Simulation summary

a Si dangling bond (backed by two O and one Ge) near the interface of SiO2 on Ge(001), 1.1 Å into the amorphous SiO2 from interface 2, total charge 0, reaction: Si• + HCl → Si-Cl + H
functional: r²SCAN+rVV10
remark: one path at one site in one model; the products have a lower arrangement; not checked against measurements
final-state energy relative to the isolated neutral dangling bond and gas-phase HCl: 0.16 eV